Simulation summary

Within PET-OMAD-S+D3(BJ) (machine-learned potential), Be$_{2}$BrCl$_{3}$ (Cm) is found to have an isotropic shear modulus μ (Hill approximation) of 7.77 GPa, an isotropic Young's modulus in the Voigt–Reuss–Hill (VRH) scheme of 19.36 GPa, an ω$_{max}$(Γ) of the simulation cell of 681.9 cm^-1, a mixing enthalpy with respect to Ibam BeCl$_{2}$ and Ibam BeBr$_{2}$ of 1.878 meV per atom and a Poisson's ratio from the Hill-averaged bulk and shear moduli of 0.246.

Mn$_{2}$V$_{2}$O$_{7}$ (manganese(II) pyrovanadate) (C2/m) was studied in DFT-HSE06, where its total magnetic moment per atom equals 0.91 μB/atom.

Al$_{4}$As$_{5}$Ga (Imm2) was studied in PET-OMat-S+D3(BJ) (machine-learned potential), where its ΔE$_{f}$ equals -0.39 eV per atom.

The (100) face of AlF$_{5}$Fe (Immm) (d$_{slab}$ = 7.2 Å) was studied in DFT-PBE, where its maximum site-projected spin moment equals 3.305 Bohr magnetons.

Within PW91, a (001)-oriented film of K (potassium metal) (thickness of about 8 Å, with substitution of the outermost K by Li) is found to have a vacuum work function of 2.68 eV.

The (101) face of TlSe-type InTe$_{2}$Tl (d$_{slab}$ = 8.1 Å) was studied in DFT-PBEsol (remark: doubtful: the cells may differ in a second way, such as a distortion that only some of them made, so their differences needn't come from the stated change), where its nearest-neighbor distance averaged over all atoms equals 2.851 angstrom, its distance between the top and bottom atomic planes of the slab equals 8.165 angstrom and its shortest interatomic distance equals 2.656 angstrom.

Li substituting for Mg in a sheet of MgI2 (1 in 12) was studied in DFT-r2SCAN, where its vacuum work function equals 6.75 eV.

The (001) face of lacunar spinel GaS$_{8}$V$_{4}$ (F-43m) (d$_{slab}$ = 14.4 Å) was studied in DFT (LDA) (remark: doubtful), where its vacuum work function equals 5.32 eV.